Relaxed structures from a DFT study of one V atom on free-standing monolayer 1H-WS2 with two neighbouring empty S columns

They can include metastable forms and reference structures, such as a clean host or a free molecule. Learned potentials proposed many of the starting structures, and made any amorphous part.

A slab (S50VW27, net moment 1 μB), relaxed in r2SCAN+rVV10:
78
Lattice="14.2655 8.2362 0 -14.2655 8.2362 0 0 0 17" pbc="T T F"
S -2.289 15.137 6.715
S -2.325 4.038 6.844
S -5.537 4.113 6.849
S 0.747 4.065 6.814
S -3.974 6.851 6.845
S -0.801 6.867 6.829
S 2.379 6.853 6.831
S 5.563 6.864 6.846
S 8.771 6.886 6.835
S -2.381 9.624 6.829
S 0.798 9.618 6.823
S 3.971 9.627 6.834
S 7.182 9.621 6.845
S 10.468 9.629 6.839
S -3.943 12.369 6.826
S -0.743 12.412 6.793
S 2.323 12.431 6.822
S 2.181 1.292 6.853
S 3.938 4.074 6.853
S 7.128 4.118 6.85
S -10.456 6.903 6.867
S -7.187 6.876 6.86
S -8.798 9.611 6.872
S -5.574 9.612 6.853
S 5.523 12.378 6.852
W -0.562 15.821 8.182
W -2.313 13.316 8.349
W -2.143 2.226 8.394
W 0.606 2.268 8.378
W 3.859 2.262 8.424
W -7.145 5.038 8.409
W -3.941 5.008 8.402
W -0.785 5.024 8.393
W 2.358 5.011 8.392
W 5.537 5.027 8.407
W 8.746 5.05 8.393
W -12.114 7.748 8.422
W -8.8 7.786 8.422
W -5.569 7.776 8.409
W -2.382 7.787 8.394
W 0.791 7.782 8.386
W 3.965 7.786 8.394
W 7.173 7.787 8.398
W 10.422 7.801 8.363
W -7.167 10.525 8.416
W -3.96 10.542 8.396
W 5.562 10.535 8.399
W 8.793 10.519 8.4
W -0.779 10.551 8.378
W 2.366 10.553 8.383
W 3.899 13.305 8.403
W 0.745 13.414 8.351
S -2.321 4.038 9.947
S 0.758 4.066 9.947
S 2.372 6.857 9.949
S 8.805 6.892 9.937
S -2.365 9.634 9.948
S 0.795 9.624 9.94
S 10.483 9.604 9.94
S -3.908 12.398 9.936
S -0.739 12.436 9.929
S 2.292 12.43 9.931
S -2.105 15.225 9.892
S 2.122 1.282 10.03
S -5.53 4.108 9.959
S 3.929 4.104 9.963
S 7.142 4.133 9.961
S -10.454 6.883 9.972
S -7.176 6.87 9.969
S -3.961 6.851 9.958
S -0.794 6.87 9.952
S 5.563 6.874 9.954
S -8.789 9.612 9.973
S -5.556 9.618 9.961
S 3.958 9.63 9.95
S 7.181 9.618 9.955
S 5.517 12.37 9.956
V -0.266 0.512 10.285

A slab (S50VW27, net moment 1 μB), relaxed in r2SCAN+rVV10:
78
Lattice="14.2655 8.2362 0 -14.2655 8.2362 0 0 0 17" pbc="T T F"
S -2.339 4.144 6.847
S 0.733 3.983 6.941
S -5.554 4.117 6.908
S 3.925 4.066 6.941
S 7.138 4.133 6.936
S 2.373 6.819 6.928
S -10.421 6.883 6.928
S -7.172 6.88 6.919
S -3.971 6.891 6.898
S -0.784 6.866 6.906
S 5.56 6.855 6.94
S 8.785 6.896 6.942
S 12.05 6.969 6.87
S -12.076 9.47 6.949
S -8.776 9.61 6.937
S -5.557 9.638 6.919
S -2.361 9.647 6.903
S 0.806 9.614 6.909
S 3.966 9.607 6.924
S 7.161 9.612 6.931
S 10.379 9.61 6.897
S -3.913 12.404 6.918
S -0.707 12.443 6.895
S 2.344 12.426 6.898
S 5.531 12.361 6.924
W -2.309 2.314 8.417
W -3.956 5.044 8.443
W -2.276 13.343 8.448
W 0.826 13.434 8.445
W -0.53 15.89 8.368
W 0.606 2.128 8.522
W -7.142 5.043 8.475
W -0.802 5.014 8.459
W 2.337 4.971 8.488
W 5.532 5.017 8.495
W 8.758 5.06 8.486
W -12.057 7.657 8.494
W -8.773 7.784 8.489
W -5.561 7.795 8.469
W -2.373 7.801 8.459
W 0.795 7.774 8.472
W 3.958 7.767 8.488
W 7.168 7.785 8.494
W 10.418 7.821 8.482
W -10.39 10.47 8.496
W -7.153 10.532 8.486
W 2.371 10.548 8.469
W 5.555 10.527 8.485
W 8.764 10.531 8.478
W -3.942 10.559 8.47
W -0.762 10.564 8.462
W 3.924 13.293 8.48
S 0.714 4 10.04
S -5.533 4.135 10.021
S -2.37 4.092 10.005
S 3.92 4.074 10.046
S 7.147 4.13 10.043
S 2.36 6.828 10.039
S -7.156 6.877 10.035
S -3.96 6.875 10.016
S -0.798 6.863 10.021
S 5.556 6.86 10.047
S 8.797 6.893 10.039
S -8.767 9.608 10.044
S -5.542 9.63 10.03
S -2.353 9.643 10.023
S 0.798 9.621 10.026
S 3.953 9.618 10.038
S 7.167 9.622 10.045
S -3.886 12.406 10.019
S 2.319 12.428 10.025
S 5.534 12.367 10.037
S -0.704 12.451 10.012
S -2.126 15.205 10.043
S -10.412 6.868 10.054
S -12.07 9.481 10.07
S 10.452 9.63 10.06
V -1.17 0.94 10.152

A slab (S50VW27, net moment 1 μB), relaxed in r2SCAN+rVV10:
78
Lattice="14.2655 8.2362 0 -14.2655 8.2362 0 0 0 17" pbc="T T F"
S 11.966 6.936 6.715
S -2.337 4.047 6.822
S -5.536 4.133 6.822
S -10.37 6.865 6.813
S -7.14 6.884 6.831
S -3.941 6.876 6.834
S 8.742 6.888 6.826
S -5.538 9.636 6.846
S 0.795 9.635 6.849
S 3.948 9.62 6.845
S 7.146 9.613 6.829
S 10.38 9.637 6.793
S -2.341 9.659 6.845
S -3.915 12.403 6.835
S 5.548 12.36 6.829
S -0.691 12.501 6.839
S 2.336 12.455 6.844
S 0.752 3.98 6.867
S 3.926 4.062 6.872
S 7.132 4.129 6.85
S -0.782 6.845 6.852
S 2.363 6.825 6.86
S 5.539 6.853 6.853
S -12.054 9.494 6.853
S -8.766 9.624 6.853
W 13.423 8.088 8.182
W 10.377 7.825 8.349
W 0.654 2.122 8.422
W -2.274 2.188 8.351
W -7.129 5.044 8.386
W -3.942 5.023 8.383
W -0.792 4.975 8.403
W 2.345 4.972 8.422
W 5.533 5.017 8.416
W 8.748 5.063 8.393
W -11.997 7.642 8.378
W -8.745 7.788 8.392
W -5.538 7.791 8.394
W -2.36 7.8 8.399
W 0.792 7.78 8.409
W 3.951 7.776 8.409
W 7.151 7.787 8.395
W -10.375 10.461 8.424
W -7.141 10.532 8.407
W 5.554 10.531 8.394
W 8.75 10.536 8.377
W -3.934 10.569 8.398
W -0.758 10.606 8.4
W 2.368 10.57 8.401
W 3.96 13.295 8.392
W -2.297 13.376 8.362
W 0.858 13.518 8.393
S -2.353 4.02 9.931
S -5.532 4.127 9.94
S -10.363 6.873 9.947
S -7.14 6.876 9.949
S -3.945 6.863 9.95
S 8.785 6.903 9.936
S 12.134 7.051 9.891
S 7.162 9.622 9.948
S 10.402 9.628 9.928
S -3.893 12.43 9.937
S -0.705 12.526 9.94
S 2.338 12.458 9.947
S 0.736 3.992 9.972
S 3.932 4.069 9.973
S 7.152 4.133 9.961
S -0.793 6.844 9.956
S 2.363 6.837 9.969
S 5.553 6.866 9.961
S -12.093 9.446 10.03
S -8.745 9.601 9.963
S -5.529 9.631 9.954
S 0.794 9.643 9.958
S 3.954 9.631 9.958
S -2.344 9.66 9.955
S 5.554 12.364 9.952
V 0.313 15.999 10.285

A slab (S50VW27, net moment 3 μB), relaxed in r2SCAN+rVV10:
78
Lattice="14.2655 8.2362 0 -14.2655 8.2362 0 0 0 17" pbc="T T F"
S -2.334 4.138 6.847
S 0.737 3.976 6.941
S -5.549 4.111 6.907
S 3.93 4.061 6.94
S 7.143 4.127 6.935
S 2.377 6.813 6.927
S 5.565 6.849 6.939
S -10.416 6.877 6.927
S -7.168 6.874 6.918
S -3.966 6.885 6.897
S -0.779 6.86 6.905
S 8.79 6.89 6.941
S 12.054 6.963 6.869
S -12.071 9.465 6.949
S -8.771 9.604 6.936
S -5.553 9.632 6.918
S -2.356 9.641 6.902
S 0.81 9.608 6.908
S 3.971 9.601 6.923
S 7.165 9.606 6.93
S 10.383 9.604 6.896
S -3.908 12.398 6.917
S -0.702 12.437 6.894
S 2.349 12.42 6.897
S 5.536 12.355 6.923
W -2.304 2.308 8.416
W -3.951 5.038 8.442
W -2.271 13.337 8.448
W 0.831 13.429 8.445
W -0.526 15.884 8.368
W 0.611 2.121 8.522
W -7.137 5.038 8.474
W -0.797 5.008 8.459
W 2.342 4.965 8.487
W 5.537 5.011 8.494
W -12.052 7.652 8.493
W -8.768 7.778 8.488
W -5.556 7.789 8.468
W -2.368 7.795 8.458
W 0.8 7.769 8.472
W 3.963 7.761 8.487
W 7.173 7.779 8.494
W 10.422 7.815 8.482
W -10.385 10.465 8.495
W -7.149 10.526 8.485
W 2.375 10.543 8.468
W 5.56 10.521 8.484
W 8.769 10.526 8.477
W -3.937 10.553 8.469
W -0.757 10.558 8.461
W -5.503 13.29 8.485
W 3.929 13.287 8.479
S 0.719 3.994 10.04
S -5.528 4.13 10.02
S -2.366 4.086 10.004
S 3.925 4.068 10.046
S 2.365 6.822 10.038
S -7.151 6.871 10.034
S -3.956 6.869 10.015
S -0.793 6.857 10.021
S 5.561 6.854 10.046
S 8.802 6.887 10.038
S -8.762 9.603 10.042
S -5.537 9.624 10.029
S -2.349 9.637 10.022
S 0.803 9.615 10.025
S 3.958 9.612 10.037
S 7.172 9.616 10.044
S -7.114 12.36 10.042
S -3.881 12.4 10.018
S -0.699 12.446 10.011
S 2.324 12.422 10.024
S 5.539 12.361 10.036
S -2.122 15.199 10.043
S -10.407 6.863 10.053
S -12.065 9.475 10.069
S 10.456 9.624 10.059
V -1.167 0.933 10.153

A slab (S50VW27, net moment 3 μB), relaxed in r2SCAN+rVV10:
78
Lattice="14.2655 8.2362 0 -14.2655 8.2362 0 0 0 17" pbc="T T F"
S 0.716 4.009 6.824
S -5.541 4.121 6.839
S 3.957 4.084 6.797
S 7.168 4.15 6.839
S -2.333 4.174 6.773
S 2.39 6.824 6.838
S -10.425 6.853 6.807
S -7.168 6.886 6.826
S -3.963 6.904 6.815
S -0.775 6.879 6.826
S 5.592 6.871 6.849
S 12.12 7.003 6.85
S -8.757 9.627 6.79
S 0.823 9.616 6.832
S 3.993 9.607 6.843
S -5.539 9.651 6.822
S -2.346 9.653 6.823
S -3.877 12.423 6.843
S -0.689 12.433 6.82
S 2.384 12.399 6.815
S 5.549 12.359 6.847
S 8.825 6.916 6.872
S 7.191 9.627 6.865
S 10.41 9.63 6.856
S 2.127 1.237 6.963
W 3.906 2.257 8.311
W 0.49 2.219 8.426
W -2.304 2.375 8.376
W -0.791 5.035 8.386
W 2.357 4.955 8.376
W 5.551 5.024 8.391
W -7.137 5.054 8.394
W -3.955 5.068 8.372
W 8.78 5.07 8.403
W -12.076 7.58 8.39
W -8.791 7.806 8.368
W -5.558 7.812 8.377
W -2.365 7.811 8.38
W 0.811 7.775 8.387
W 3.982 7.765 8.4
W 7.192 7.792 8.418
W 10.43 7.834 8.444
W -7.145 10.539 8.38
W 2.399 10.534 8.392
W 5.573 10.53 8.414
W -3.93 10.566 8.385
W -0.748 10.559 8.389
W 8.78 10.55 8.424
W -2.247 13.343 8.392
W 3.949 13.291 8.405
W 0.866 13.375 8.372
W -0.487 15.852 8.431
S 3.925 4.036 9.912
S -2.369 4.145 9.949
S 7.157 4.131 9.942
S 2.384 6.808 9.938
S -7.173 6.91 9.93
S -3.965 6.901 9.937
S -0.782 6.88 9.945
S -8.805 9.624 9.906
S -5.546 9.643 9.935
S -2.348 9.647 9.944
S 0.819 9.611 9.948
S -3.876 12.401 9.941
S -0.685 12.427 9.948
S 0.756 3.997 9.954
S -5.532 4.163 9.954
S -10.42 6.919 9.954
S 5.573 6.852 9.958
S 8.799 6.89 9.973
S 3.976 9.604 9.962
S 7.179 9.626 9.978
S 10.45 9.642 10.036
S 2.358 12.406 9.951
S 5.552 12.376 9.965
S -2.191 15.168 10.042
V -1.307 0.876 10.079
S 0.972 0.565 10.227

A slab (S50VW27, net moment 3 μB), relaxed in r2SCAN+rVV10:
78
Lattice="14.2655 8.2362 0 -14.2655 8.2362 0 0 0 17" pbc="T T F"
S -12.016 9.512 6.755
S 0.765 4.114 6.871
S 3.955 4.113 6.919
S -10.31 6.862 6.911
S -7.085 6.886 6.95
S -8.714 9.635 6.905
S -2.327 4.049 6.981
S -5.514 4.148 6.981
S 7.172 4.162 6.968
S -3.905 6.885 6.995
S -0.773 6.861 7.018
S 2.375 6.89 6.984
S 5.554 6.892 6.979
S 8.776 6.91 6.991
S 12.116 7.019 7.048
S 7.151 9.646 6.987
S 10.402 9.641 6.969
S -5.493 9.661 6.986
S -2.319 9.677 7.038
S 0.802 9.673 7.042
S 3.949 9.667 7.015
S -3.859 12.448 7.039
S 5.543 12.391 6.998
S -0.695 12.531 7.096
S 2.318 12.497 7.068
W 0.63 2.126 8.262
W 3.855 2.226 8.414
W -11.974 7.791 8.402
W -2.261 2.2 8.527
W -3.919 5.032 8.545
W -0.756 4.952 8.529
W 2.373 4.985 8.482
W 5.542 5.029 8.51
W -7.112 5.071 8.535
W -8.706 7.821 8.469
W -5.515 7.81 8.534
W 3.964 7.797 8.55
W 7.155 7.808 8.541
W -7.136 10.556 8.505
W 8.758 10.556 8.539
W 8.755 5.083 8.553
W -2.341 7.802 8.576
W 0.809 7.792 8.571
W 10.378 7.845 8.554
W -3.922 10.587 8.576
W -0.752 10.61 8.616
W 2.381 10.596 8.598
W 5.562 10.563 8.56
W 3.962 13.345 8.561
W -2.289 13.402 8.633
W 13.454 8.051 8.679
W 0.827 13.491 8.676
S 0.851 3.8 9.995
S 3.912 4.018 10.025
S -10.347 7.029 10.02
S -8.807 9.634 10.014
V 1.795 1.248 10.146
S -2.311 4.021 10.092
S -5.523 4.148 10.097
S 7.131 4.137 10.079
S -0.758 6.808 10.11
S 2.387 6.809 10.089
S -7.134 6.919 10.07
S -3.938 6.872 10.111
S 5.554 6.856 10.088
S 8.75 6.917 10.103
S -5.554 9.65 10.092
S 3.979 9.635 10.125
S 7.165 9.639 10.105
S -2.35 9.65 10.144
S 10.393 9.662 10.101
S -3.928 12.43 10.139
S 5.566 12.414 10.112
S 11.946 7.056 10.211
S 0.816 9.635 10.151
S -0.73 12.473 10.199
S 2.386 12.459 10.168
S 0.801 15.481 10.245

A slab (S50VW27, net moment 3 μB), relaxed in r2SCAN+rVV10:
78
Lattice="14.2655 8.2362 0 -14.2655 8.2362 0 0 0 17" pbc="T T F"
S -13.42 8.661 6.719
S 0.806 4.081 6.81
S -2.33 4.09 6.925
S 3.996 4.13 6.907
S 7.194 4.18 6.941
S -3.919 6.893 6.95
S -0.754 6.879 6.943
S -8.668 9.606 6.894
S -5.476 9.657 6.942
S -5.529 4.165 6.971
S -7.126 6.907 6.973
S 2.414 6.87 6.955
S 5.595 6.914 6.955
S 8.796 6.938 6.957
S 12.082 6.984 6.995
S -2.306 9.668 6.967
S 0.845 9.664 6.984
S 3.991 9.674 6.987
S 7.173 9.682 6.97
S 10.442 9.677 6.973
S -3.86 12.442 6.975
S -0.695 12.496 7.031
S 5.516 12.454 7.013
S -10.462 7.036 7.074
S 2.364 12.502 7.057
W 0.419 2.173 8.177
W -2.192 2.316 8.509
W -0.749 4.995 8.468
W 2.407 4.978 8.474
W -7.111 5.091 8.543
W -3.916 5.057 8.513
W 5.588 5.067 8.502
W 8.783 5.099 8.51
W -5.504 7.825 8.511
W -2.328 7.806 8.511
W 0.83 7.787 8.514
W 3.996 7.803 8.52
W 7.187 7.838 8.517
W -8.714 7.857 8.527
W 10.402 7.854 8.515
W -10.2 10.575 8.476
W -7.077 10.573 8.483
W -3.899 10.583 8.516
W -0.736 10.589 8.544
W 5.578 10.59 8.546
W 8.78 10.577 8.528
W 2.411 10.586 8.56
W -2.289 13.38 8.564
W 3.94 13.394 8.599
W -0.591 16.059 8.596
W -12.069 7.984 8.685
W 0.816 13.388 8.658
V 2.166 1.93 9.942
S 0.813 3.906 9.991
S -2.304 4.082 10.069
S 3.964 4.105 10.084
S -5.502 4.164 10.085
S 7.187 4.166 10.054
S -0.746 6.835 10.054
S 2.404 6.824 10.052
S -7.104 6.933 10.08
S -3.916 6.893 10.072
S 5.595 6.894 10.071
S 8.788 6.932 10.066
S 11.977 7.004 10.109
S -2.329 9.642 10.079
S 0.834 9.622 10.093
S 4 9.635 10.098
S -8.68 9.678 10.066
S -5.499 9.665 10.063
S 7.188 9.664 10.09
S 10.437 9.666 10.077
S -3.905 12.423 10.08
S 5.566 12.433 10.116
S -10.323 7.052 10.154
S -0.738 12.408 10.156
S 2.404 12.412 10.168
S 0.814 15.231 10.281

A slab (S50VW27, net moment 3 μB), relaxed in r2SCAN+rVV10:
78
Lattice="14.2655 8.2362 0 -14.2655 8.2362 0 0 0 17" pbc="T T F"
S -13.402 8.663 6.827
S 0.816 4.008 6.86
S -2.344 4.077 6.887
S -5.521 4.16 6.909
S 3.993 4.157 6.884
S 7.193 4.16 6.91
S -0.764 6.832 6.909
S 2.408 6.833 6.92
S -10.425 6.906 6.914
S -7.145 6.902 6.919
S -3.932 6.89 6.898
S 5.609 6.87 6.918
S 8.794 6.915 6.911
S 12.047 7.042 6.873
S -8.71 9.595 6.852
S 0.831 9.611 6.905
S 4.013 9.595 6.906
S 7.177 9.631 6.906
S -5.486 9.652 6.894
S -2.309 9.656 6.894
S 10.364 9.654 6.878
S -3.849 12.444 6.909
S 2.453 12.358 6.872
S 5.585 12.37 6.904
S -0.654 12.49 6.907
W 0.506 2.21 8.383
W 13.357 8.289 8.439
W -7.088 10.546 8.445
W -2.35 2.266 8.452
W 4.096 2.398 8.451
W -0.765 4.96 8.451
W 2.414 4.99 8.484
W 5.597 5.046 8.48
W -7.113 5.062 8.468
W -3.927 5.058 8.467
W 8.8 5.085 8.463
W -12.185 7.329 8.471
W -8.762 7.831 8.463
W -5.519 7.817 8.457
W -2.341 7.805 8.456
W 0.823 7.768 8.464
W 4.009 7.768 8.475
W 7.194 7.807 8.476
W 10.392 7.854 8.469
W 2.43 10.505 8.465
W 5.589 10.534 8.472
W -3.886 10.582 8.451
W -0.725 10.582 8.455
W 8.753 10.563 8.468
W 1.028 13.327 8.462
W 3.999 13.275 8.471
W -2.241 13.407 8.452
S -2.335 4.083 10.034
S -5.518 4.162 10.026
S -0.769 6.834 10.004
S 2.404 6.849 10.025
S -10.412 6.903 10.027
S -7.14 6.911 10.009
S -3.93 6.899 10.02
S 5.608 6.876 10.038
S 8.803 6.907 10.03
S 12.066 7.022 10.025
S -8.699 9.633 10.021
S 0.823 9.615 10.016
S 4.007 9.601 10.036
S 7.181 9.637 10.038
S -5.489 9.659 10.008
S -2.312 9.658 10.012
S 10.372 9.665 10.042
S -7.049 12.372 10.017
S -3.839 12.437 9.997
S 5.587 12.372 10.037
S -0.658 12.488 10.005
V 2.25 2.236 10.072
S 0.818 4.066 10.098
S 3.978 4.118 10.122
S 2.446 12.357 10.057
S -13.407 8.598 10.173

A slab (S50VW27, net moment 3 μB), relaxed in r2SCAN+rVV10:
78
Lattice="14.2655 8.2362 0 -14.2655 8.2362 0 0 0 17" pbc="T T F"
S 0.811 0.576 6.898
S -5.564 4.176 6.94
S -2.405 4.216 6.895
S 4.095 4.2 6.891
S -0.738 6.823 6.943
S 2.431 6.806 6.949
S -10.431 6.947 6.914
S -3.951 6.934 6.93
S 5.643 6.931 6.93
S -8.614 9.633 6.89
S -2.297 9.619 6.933
S 0.85 9.579 6.943
S 3.995 9.615 6.933
S 10.334 9.642 6.905
S -5.457 9.657 6.926
S 7.158 9.659 6.928
S -7.008 12.413 6.942
S -3.841 12.397 6.942
S -0.682 12.39 6.923
S 2.385 12.39 6.922
S 5.534 12.4 6.942
S -2.16 15.17 6.918
S 0.825 3.829 6.99
S -7.16 6.924 6.957
S 8.851 6.925 6.957
W -0.214 2.122 8.5
V 2.109 2.086 8.5
W -2.542 2.49 8.5
W -0.773 4.985 8.5
W 2.475 4.957 8.5
W -7.145 5.083 8.5
W -3.986 5.128 8.5
W 5.672 5.126 8.5
W -12.104 7.473 8.5
W 0.846 7.737 8.499
W -5.526 7.844 8.5
W -2.327 7.788 8.5
W 4.02 7.784 8.5
W 7.22 7.844 8.5
W 10.466 7.843 8.5
W -8.772 7.85 8.5
W -0.716 10.526 8.499
W 2.417 10.524 8.499
W -7.007 10.569 8.5
W -3.867 10.553 8.5
W 5.564 10.554 8.5
W 8.714 10.573 8.5
W -9.972 10.71 8.5
W -5.426 13.32 8.5
W -2.239 13.313 8.5
W 0.854 13.304 8.499
W 3.933 13.322 8.499
W -0.466 15.702 8.5
S 0.825 3.829 10.011
S 2.43 6.806 10.05
S -7.16 6.924 10.042
S 8.851 6.926 10.042
S 0.811 0.575 10.102
S -5.564 4.176 10.06
S -2.405 4.216 10.105
S 4.095 4.2 10.109
S -0.738 6.823 10.056
S -10.431 6.947 10.085
S -3.95 6.934 10.07
S 5.643 6.931 10.07
S -8.614 9.633 10.11
S -2.296 9.619 10.066
S 0.85 9.579 10.056
S 3.995 9.615 10.066
S 10.334 9.642 10.095
S -5.457 9.657 10.074
S 7.158 9.659 10.072
S -7.008 12.413 10.058
S -3.841 12.397 10.057
S -0.682 12.39 10.076
S 2.384 12.39 10.077
S 5.533 12.4 10.057
S -2.16 15.169 10.082

A slab (S50VW27, net moment 3 μB), relaxed in r2SCAN+rVV10:
78
Lattice="14.2655 8.2362 0 -14.2655 8.2362 0 0 0 17" pbc="T T F"
S -13.428 8.567 6.743
V 2.248 2.109 6.914
S 12.004 7.018 6.928
S 0.832 3.949 6.964
S -2.337 3.995 6.988
S 3.949 4.031 7.012
S -5.532 4.128 6.996
S -0.772 6.802 6.989
S 2.389 6.827 6.982
S 5.566 6.848 7
S -7.135 6.895 7.032
S -3.937 6.858 6.995
S 8.754 6.877 6.995
S -10.372 6.984 7.039
S -5.529 9.631 7.029
S -2.338 9.641 6.988
S 0.805 9.627 6.976
S 3.962 9.628 6.977
S 7.151 9.621 6.987
S 10.358 9.615 6.985
S -7.097 12.342 7.031
S -3.888 12.413 7.006
S 5.546 12.393 6.991
S -0.687 12.5 6.992
S 2.338 12.477 6.995
S -8.761 9.609 7.096
W -0.776 4.922 8.542
W -3.925 5.007 8.546
W -2.34 7.777 8.54
W 0.809 7.763 8.529
W 3.965 7.778 8.54
W 13.363 8.16 8.47
W 5.551 10.542 8.539
W -0.749 10.587 8.532
W 2.377 10.57 8.528
W 3.947 13.328 8.544
W -2.267 13.383 8.536
W 0.841 13.492 8.549
W -2.323 2.136 8.56
W -7.12 5.045 8.562
W 2.386 4.987 8.56
W 5.566 5.018 8.575
W 8.766 5.062 8.567
W -11.983 7.792 8.608
W -8.722 7.787 8.624
W -5.512 7.785 8.577
W 7.158 7.789 8.551
W 10.358 7.805 8.55
W -7.113 10.526 8.614
W 8.74 10.531 8.554
W -3.908 10.564 8.559
W 0.713 2.044 8.691
W -10.291 10.509 8.723
S -2.329 4.01 10.101
S 0.781 4.011 10.123
S -5.519 4.123 10.111
S 7.172 4.145 10.142
S -3.907 6.847 10.112
S -0.767 6.806 10.08
S 2.377 6.849 10.097
S -7.098 6.854 10.144
S 5.561 6.875 10.109
S 8.762 6.891 10.119
S 12.086 7.028 10.101
S -5.48 9.627 10.137
S -2.313 9.637 10.099
S 0.808 9.627 10.082
S 3.953 9.632 10.092
S 7.141 9.625 10.109
S 10.363 9.608 10.138
S -3.86 12.425 10.103
S 5.535 12.372 10.103
S -0.691 12.494 10.088
S 2.329 12.456 10.087
S 3.961 4.157 10.177
S -10.371 6.865 10.152
S -8.66 9.565 10.235
S -11.984 9.496 10.257

A slab (S50VW27, net moment 3 μB), relaxed in r2SCAN+rVV10:
78
Lattice="14.2655 8.2362 0 -14.2655 8.2362 0 0 0 17" pbc="T T F"
V -1.177 0.934 6.849
S -10.414 6.864 6.945
S -12.072 9.476 6.929
S 10.448 9.626 6.939
S 0.712 3.995 6.958
S -5.536 4.131 6.978
S -2.374 4.088 6.993
S 3.918 4.069 6.952
S 7.144 4.125 6.955
S 2.357 6.824 6.959
S -7.159 6.872 6.964
S -3.963 6.87 6.983
S -0.801 6.858 6.977
S 5.554 6.855 6.952
S 8.794 6.888 6.959
S -8.769 9.604 6.956
S -5.545 9.626 6.969
S -2.356 9.638 6.976
S 0.795 9.616 6.973
S 3.951 9.613 6.96
S 7.165 9.618 6.954
S -3.889 12.401 6.979
S -0.706 12.447 6.986
S 2.317 12.423 6.974
S 5.532 12.362 6.962
S -2.129 15.2 6.954
W 0.603 2.122 8.475
W -7.144 5.039 8.524
W -0.805 5.01 8.539
W 2.335 4.966 8.511
W 5.53 5.012 8.504
W 8.755 5.055 8.513
W -12.058 7.652 8.505
W -8.775 7.779 8.511
W -5.563 7.791 8.53
W -2.375 7.796 8.54
W 0.792 7.77 8.526
W 3.955 7.763 8.511
W 7.166 7.78 8.504
W 10.415 7.817 8.515
W -10.393 10.466 8.503
W -7.156 10.527 8.513
W 2.368 10.544 8.529
W 5.552 10.522 8.514
W 8.761 10.527 8.521
W -3.945 10.554 8.529
W -0.764 10.56 8.536
W -2.278 13.338 8.55
W 3.922 13.288 8.519
W -2.312 2.311 8.582
W -3.959 5.04 8.556
W 0.824 13.429 8.552
W -0.532 15.884 8.63
S -12.079 9.466 10.049
S 0.73 3.977 10.056
S -5.556 4.112 10.091
S 3.922 4.062 10.058
S 7.135 4.129 10.063
S 2.37 6.814 10.071
S -10.423 6.877 10.071
S -7.175 6.876 10.08
S -3.973 6.887 10.101
S -0.786 6.861 10.093
S 5.558 6.851 10.059
S 8.783 6.891 10.056
S 12.047 6.965 10.128
S -8.779 9.605 10.062
S -5.56 9.634 10.08
S -2.363 9.643 10.096
S 0.803 9.609 10.089
S 3.963 9.603 10.075
S 7.158 9.607 10.068
S 10.376 9.605 10.101
S -3.915 12.399 10.081
S -0.71 12.439 10.103
S 2.342 12.421 10.101
S 5.529 12.356 10.075
S -2.341 4.14 10.151

A slab (S50VW27, net moment 3 μB), relaxed in r2SCAN+rVV10:
78
Lattice="14.2655 8.2362 0 -14.2655 8.2362 0 0 0 17" pbc="T T F"
S 0.803 3.983 6.862
S -2.356 4.06 6.933
S -0.748 6.841 6.947
S -3.898 6.894 6.95
S -13.397 8.423 6.859
S -8.617 9.615 6.916
S 10.354 9.66 6.947
S 3.988 4.041 6.971
S -5.531 4.166 6.962
S 7.186 4.181 6.975
S 2.407 6.822 6.968
S -7.069 6.914 6.968
S 5.565 6.874 6.976
S 8.749 6.929 6.974
S -10.287 7.048 6.965
S 11.986 7.03 6.952
S -5.453 9.669 6.955
S -2.296 9.675 6.961
S 0.839 9.661 6.967
S 3.975 9.658 6.974
S 7.141 9.661 6.968
S 5.538 12.446 6.984
S -3.867 12.458 6.984
S -0.692 12.524 7.012
S 2.36 12.524 7.014
W 0.45 2.071 8.28
W -2.325 2.253 8.511
W -0.771 4.938 8.471
W 2.384 4.937 8.508
W 5.572 5.038 8.542
W -7.099 5.093 8.531
W -3.921 5.053 8.514
W 8.774 5.104 8.536
W -8.639 7.847 8.539
W -5.466 7.828 8.519
W -2.311 7.806 8.507
W 0.831 7.779 8.505
W 3.976 7.79 8.526
W 7.146 7.826 8.534
W 10.34 7.862 8.535
W 13.339 8.123 8.533
W -10.162 10.449 8.538
W -7.039 10.575 8.517
W -3.877 10.595 8.523
W -0.727 10.611 8.523
W 2.403 10.608 8.528
W 5.558 10.587 8.53
W 8.737 10.576 8.524
W 3.958 13.402 8.546
W -11.633 8.181 8.585
W -2.282 13.406 8.551
W 0.832 13.447 8.616
V 2.134 1.963 10.034
S 0.784 3.924 10.044
S -0.742 6.813 10.04
S 0.837 15.506 9.988
S 3.927 4.045 10.126
S -2.325 4.07 10.074
S -5.514 4.167 10.083
S 7.191 4.168 10.087
S 2.387 6.816 10.056
S -7.049 6.916 10.094
S -3.885 6.891 10.075
S 5.558 6.884 10.094
S 8.746 6.932 10.095
S -10.262 7.011 10.136
S 11.946 7.031 10.141
S 0.835 9.639 10.07
S 3.971 9.65 10.082
S -8.606 9.659 10.114
S -5.452 9.665 10.082
S -2.296 9.655 10.074
S 7.145 9.666 10.09
S 10.36 9.68 10.098
S -3.88 12.441 10.086
S 5.554 12.436 10.086
S -0.712 12.464 10.117
S 2.389 12.464 10.115
